DFT results

According to r2SCAN meta-GGA, Sc$_3$InAlN$_5$ (Cm) has a volume of 11.1 Å³/atom.

At the RPBE level, TiGeO$_4$ (Pmn2$_1$) (same cell size and shape as SnGeO$_4$) shows a hole mass (harmonic mean over directions) of 1.736 m_e.

At the vdW-DF-cx level, Y$_3$InN$_4$ (R$\bar{3}$m) shows a formation energy of -1.68 eV/atom.

According to r2SCAN meta-GGA, KNaNiF$_4$ (Fmm2) (at 7.5 gigapascals) has a net magnetic moment of 0.00 μB/atom.